Computed values

r2SCAN+D4 predicts that Hg2GeI6 in No. 164 has a flatness of the crystal's equilibrium form of 1.19, an elongation of the equilibrium crystal shape of 1 and a formation energy E_f of 5 nm NPs of -0.266 eV/atom.